DFT results

PbPtO4 (P2/m, #10) by DFT (PBEsol) → minimum optical phonon frequency ω$_{min}$ at the Γ point (imaginary modes negative) 121.7 cm-1
KRbS (P4$_{2}$/mmc) by PET-OMAD-S (machine-learned potential) → minimum optical phonon frequency ω$_{min}$ at the Γ point (imaginary modes negative) 56.88 cm-1